crystal & functional & remark & energy of reaction with all species adsorbed separately [eV] \\
\hline
reaction CH$_{2}$C(C)CH$_{2}$* + O* → CH$_{2}$C(C)CH* + OH* on the Ru(0001) surface & rev-vdW-DF2 & not checked against measurements & 0.83 \\